gaseous SiCl3(OH), name: trichloro(hydroxy)silane / binary-encounter-Bethe (BEB) theory on G0W0 levels//ωB97X-D3(BJ) (remark: not checked against measurements) / total electron impact ionisation cross-section at 15 eV 1.31 Å² / total electron impact ionisation cross-section at 20 eV 4.60 Å² / total electron impact ionisation cross-section at 30 eV 9.29 Å² / total electron impact ionisation cross-section at 50 eV 13.2 Å² / total electron impact ionisation cross-section at 70 eV 14.1 Å² / total electron impact ionisation cross-section at 100 eV 13.7 Å²
gaseous SiF3(OEt), name: ethoxytrifluorosilane / binary-encounter-Bethe (BEB) theory on G0W0 levels//ωB97X-D3(BJ) (remark: not checked against measurements) / total electron impact ionisation cross-section at 15 eV 0.385 Å² / total electron impact ionisation cross-section at 20 eV 2.28 Å² / total electron impact ionisation cross-section at 30 eV 6.31 Å² / total electron impact ionisation cross-section at 50 eV 10.4 Å² / total electron impact ionisation cross-section at 70 eV 11.9 Å² / total electron impact ionisation cross-section at 100 eV 12.3 Å²
gaseous TiF4(NH3), name: amminetetrafluorotitanium / binary-encounter-Bethe (BEB) theory on G0W0 levels//ωB97X-D3(BJ) (remark: not checked against measurements) / total electron impact ionisation cross-section at 15 eV 0.147 Å² / total electron impact ionisation cross-section at 20 eV 1.92 Å² / total electron impact ionisation cross-section at 30 eV 5.28 Å² / total electron impact ionisation cross-section at 50 eV 8.81 Å² / total electron impact ionisation cross-section at 70 eV 10.3 Å² / total electron impact ionisation cross-section at 100 eV 11.0 Å²
gaseous RuO3F2, name: difluorotrioxoruthenium / binary-encounter-Bethe (BEB) theory on Hartree-Fock orbitals with an ωB97M-V threshold (remark: not checked against measurements; its ionization threshold is unsure; spin-contaminated) / total electron impact ionisation cross-section at 15 eV 0.0737 Å²